DFT results

Mn2Ge (P63/mmc) | r2SCAN+rVV10 | magnetic moment per atom 2.12 μB per atom